transition-state theory on rev-vdW-DF2//r2SCAN+rVV10 predicts that dicarbonyl(methylcyclopentadienyl)(nitrosyl)molybdenum adsorbed on a full inhibitor layer of acetylacetone (enol) (bound by Hacac + NH2* → C5H7O2* + NH3; 3.4 per nm²), less one molecule per cell, on a-Si3N4 slab terminated by NH2 (4.3 nm⁻²) and NH (4.3 nm⁻²) (1.16 nm² periodic slab model) (remark: not checked against measurements; one patch of a glass that a learned potential made; the slab has a lower form; with estimated vibrations) has an Ea(molecular desorption, 250 °C) in the Arrhenius rate law of 0.61 eV, a log10 of the first-order rate constant for molecular desorption in s⁻¹ at 150 °C of 10.6, a log10 of the first-order rate constant for molecular desorption in s⁻¹ at 250 °C of 12.0 and a log10 of the first-order rate constant for molecular desorption in s⁻¹ at 350 °C of 12.9.